Calculated properties

[DFT-r2SCAN] KBiSTe (R3m, rhombohedral), neutral antisite bismuth on the sulfur sublattice, 28-atom host supercell: mean outward shift of the defect site's first shell of neighbours = 0.196 Å, largest shift of a host atom = 0.356 Å